Within PET-OMat-S (machine-learned potential), Cs3SO4H (No. 215) (under uniaxial strain of +2% in the [111] direction, other dimensions fixed) is found to have an energy difference ΔE with respect to the unstrained lattice of 1.043 meV atom⁻¹ and a uniaxial tensile stress (negative in compression) of 0.635 GPa.